optB88-vdW gives MgCdGe₂Bi₂As₂ (space group C2, monoclinic) (remark: doubtful: it includes the strain energy of another functional's geometry) a ΔH_mix relative to MgCdGe₂As₄ (I4̄) and MgCdGe₂Bi₄ (I4̄) of 28.40 meV/atom.